Calculations on Fe3NiP2 (space group Pmc21) with DFT (r2SCAN) yield a volume per atom of 11 A^3/atom.
With DFT (r2SCAN), we obtain for tetragonal HfTiCu intermetallic (space group P4/mmm) a R(450 nm) of 59 %, a R(550 nm) of 60 %, a R(633 nm) of 61 % and a R(650 nm) of 60 %.
With r²SCAN+U, we obtain for rhombohedral strontium iron rhodium oxide Sr₂FeRhO₆ (space group R3̄) a Sr 4d partial density of states at the Fermi level per eV per Sr atom of 0.041, a Fe 3d partial density of states at the Fermi level per eV per Fe atom of 0.097, a Rh 4d partial density of states at the Fermi level per eV per Rh atom of 1.33 and an O 2p partial density of states at the Fermi level per eV per O atom of 0.21.
Calculations on monoclinic platinum antimonide PtSb (space group P2₁/m) with DFT (r2SCAN) yield an electron occupation of the 5d subshell per platinum atom of 9.0, an occupied Pt 5d band center relative to the Fermi level of -3.81 eV, an electron occupation of the 5s subshell per antimony atom of 1.7, an occupied Sb 5s band center relative to the Fermi level of -9.81 eV, an electron occupation of the 5p subshell per antimony atom of 3.2 and an occupied Sb 5p band center relative to the Fermi level of -4.35 eV.
With r²SCAN+U, we obtain for triclinic Na₃Li₃Mn₂(CO₃)₂(PO₄)₂ (space group P1) an average Bader volume per Na atom of 8.3 Å3, an average Bader volume per Li atom of 3.5 Å3, an average Bader volume per Mn atom of 10.5 Å3, an average Bader volume per C atom of 3.5 Å3, an average Bader volume per P atom of 2.8 Å3 and an average Bader volume per O atom of 15.9 Å3.
With DFT (r2SCAN), we obtain for tetragonal YPtCuSn₂ intermetallic (space group I4̄m2) a R(450 nm) of 46 %, a R(550 nm) of 45 %, a R(633 nm) of 50 % and a R(650 nm) of 51 %.
With DFT (r2SCAN), we obtain for rhombohedral gold gallium antimonide Au₂GaSb (space group R3m) a bulk modulus of 89 GPa.
Calculations on K3Np2O5F2 (space group I4/mmm) with DFT (r2SCAN) yield an E_hull of 67 meV atom⁻¹, an atomization energy per atom of 5.36 eV per atom, a crystallographic density D_x of 5.63 g/cm^3 and an energy of formation including the spin-orbit interaction of -3.102 eV per atom.
With DFT (r2SCAN), we obtain for monoclinic gallium aluminum nitride Ga₃AlN₄ (space group Pm) an n-type DOS effective mass of 0.22 m_0, a N_C (300 K) of 2.7e+18 cm⁻³, an energy distance from the lowest conduction band to the next of 2.32 eV, a hole mass of 1.5 m_0, a m_h* (DOS) of 1.9 m_0 and an effective valence band density of states (300 K) of 6.5e+19 cm⁻³.
With DFT (r2SCAN), we obtain for orthorhombic Mg₅ZrIr₆ intermetallic (space group Cmmm) an electron occupation of the 4d subshell per zirconium atom of 3.1, an occupied Zr 4d band center relative to the Fermi level of -3.09 eV, an electron occupation of the 5d subshell per iridium atom of 8.4 and an occupied Ir 5d band center relative to the Fermi level of -2.23 eV.
With DFT (r2SCAN), we obtain for Hf4AlP (space group P4/mcc) a Hf 5d partial density of states at the Fermi level per eV per Hf atom of 0.46, an Al 3p partial density of states at the Fermi level per eV per Al atom of 0.21 and a P 3p partial density of states at the Fermi level per eV per P atom of 0.068.
Calculations on triclinic calcium aluminum phosphide Ca₃AlP₃ (space group P1̄) with r²SCAN+rVV10 yield an EFG V_zz (Al) of -1.81 ×10²¹ V/m², a (V_xx − V_yy)/V_zz at the Al site of 0.75, a magnitude of the Al quadrupole coupling constant of 6.42 MHz and a highest ν_NQR(Al) of 1.77 MHz.
With DFT (r2SCAN), we obtain for monoclinic Cm(OH)₂Cl (space group P2₁/m) a maximum sphere-projected spin moment of 6.49 Bohr magnetons.
Calculations on monoclinic cesium lanthanum zirconium selenide Cs₂La₂ZrSe₆ (space group C2/m) with r²SCAN+rVV10 yield a volume per atom of 36 A^3/atom.
With DFT (r2SCAN), we obtain for monoclinic sodium zinc indium fluoride Na₂ZnInF₈ (space group P2/m) an EFG V_zz (Na) of -0.30 ×10²¹ V/m², a (V_xx − V_yy)/V_zz at the Na site of 0.20, a magnitude of the Na quadrupole coupling constant of 0.764 MHz, a highest ν_NQR(Na) of 0.385 MHz, an EFG V_zz (Zn) of 7.94 ×10²¹ V/m² and a (V_xx − V_yy)/V_zz at the Zn site of 0.05.
With r²SCAN+U, we obtain for trigonal silver cobalt rhodium fluoride AgCoRhF₆ (space group P312) a volume per atom of 14 A^3/atom.